| crystal | symmetry | functional | V/N [A^3/atom] |
|---|---|---|---|
| AgMg2Zr2 | I4/mmm | r2SCAN | 21 |